[HSE06] Ge2BiSbSe5 in No. 8: calculated E_g = 0.4 eV
[DD-RSH-CAM] K3NaS2 in No. 115: calculated E_g = 4.4 eV
[WC] InScN in No. 166: calculated E_g = 0.0 eV
[MS2] BaSBr in Immm: calculated E_g = 2.8 eV
[HSE06] MgSiPAs in I212121: calculated E_g = 1.9 eV
[LDA] gamma-InSe: calculated E_g = 0.2 eV [measured: band gap 1.32 eV (rhombohedral, indirect)]
[HSE06] Mg3BeSeTeS2 in No. 8, uniaxial strain ε = -0.8% along [010]: calculated E_g = 3.4 eV
[HISS] W5Cu in Cmmm: calculated E_g = 0.0 eV
[LDA] Ga2Al3P3Bi2 in No. 44 (remark: doubtful: the gap is so narrow that the bands may be crossed or inverted): calculated E_g = 0.1 eV
[evGW0@r²SCAN] Cu2CdSiSeTe3 in Cm, -1% uniaxial strain along [100]: calculated E_g = 1.0 eV
[GW (G0W0@r²SCAN)] HfLi2O3 in No. 12: calculated E_g = 6.9 eV
[r²SCAN+SOC] Fe3Zr8Ge in No. 89: calculated E_g = 0.0 eV
[HSE06] Zn4MgSe3Te2 in No. 160, (0001)-plane biaxial strain: +2%, cell clamped out of plane: calculated E_g = 1.5 eV
[LAK] CN2OS2 in No. 19, at p = 4 GPa: calculated E_g = 2.2 eV
[optB88-vdW] Ga2In3N4As in No. 160, +2.25% [0001] uniaxial strain, lateral dimensions fixed: calculated E_g = 0.0 eV
[HSE06] Ca2SiAl in No. 63, in the unit cell of Ca2GaAl: calculated E_g = 0.0 eV
[PBEsol] hexagonal Li3P in No. 194: calculated E_g = 0.6 eV
[PBEsol] In2ScYN4 in No. 166, at p = 5 GPa: calculated E_g = 1.9 eV
[DSH+SOC] LaLuCu2O2Se2 in P4mm: calculated E_g = 2.5 eV
[HISS+SOC] Sn4SrSe5 in No. 71: calculated E_g = 0.5 eV
[HISS] Sn5Ge2Si3 in No. 44 (remark: doubtful): calculated E_g = 0.2 eV
[EV93] Ba4SbBr5 in No. 71: calculated E_g = 1.7 eV
[r²SCAN0] Bi2Ba2O2S3 in No. 12: calculated E_g = 3.1 eV
[HSE06+D3(BJ)] AuPS2 in No. 8: calculated E_g = 1.0 eV
[HSE06] CuAuZn2 in No. 123: calculated E_g = 0.0 eV
[r2SCAN] NiBaO3 in No. 186, uniaxial strain ε = +1.5% along [11-20] (remark: doubtful): calculated E_g = 1.7 eV
[r2SCAN] PdBaH6 in No. 166: calculated E_g = 2.6 eV
[HISS] Ag3Pt in No. 123: calculated E_g = 0.0 eV
[BEEF-vdW] In2Zn2MgO6 in No. 160, in the unit cell of CdZn2In2O6: calculated E_g = 0.9 eV
[rev-vdW-DF2] SrC2 in No. 136: calculated E_g = 1.9 eV
[HSE06] Sn5Ni4Ge3 in No. 215, uniaxial strain ε = +2.4% along [001]: calculated E_g = 0.0 eV
[HSE06] C40 CrSi2 in No. 180, -2% equibiaxial strain in (0001): calculated E_g = 1.4 eV [measured: unstrained CrSi2 (C40, P6222): band gap 0.35 eV (thermal gap, resistivity and Hall effect)]